First-principles data

Br–Si bond scission of SiBr* to Br* + Si* over the Si termination of tetragonal MoSi2(112) / harmonic transition-state theory on RPBE//rev-vdW-DF2 / log10 of the backward rate constant in site⁻¹ s⁻¹ at 300 °C and unit coverages 4.4